First-principles data

formula & system & method & remark & equilibrium charge state at any Fermi energy within the band gap of bixbyite-phase In$_{2}$O$_{3}$ [e] \\
\hline
O vacancy plus 2 extra F atoms near the interface between (001)-oriented bixbyite In$_{2}$O$_{3}$ and an amorphous Al$_{2}$O$_{3}$ overlayer & in bixbyite In$_{2}$O$_{3}$, 4.7 Å from interface 1 & r2SCAN & one site in one model; shallow levels aren't counted & 0.00 \\